DFT results

We ran vdW-DF-C09 on the (010) surface of Zr2Ti3RuN6 (C2/m) (4.6 Å film) (remark: doubtful: it includes the strain energy of another functional's geometry) and found that its surface energy σ is 3.10 J m-2.

We ran r2SCAN on the (110) surface plane of Sc<sub>4</sub>FeZn<sub>3</sub> (#123) (11.3 Å film) (remark: doubtful) and found that its surface energy σ is 1.30 J m-2.

When the (11-20) surface of Mg4Au3Cu (R-3m) (11.4 Å film) is calculated with HSE06 (remark: doubtful: it includes the strain energy of another functional's geometry), the surface energy σ is 0.91 J m-2.

When the (001) surface plane of CsBr<sub>3</sub> (#62) (14.3 Å film) is calculated with HSE06, the surface energy σ is 0.06 J m-2.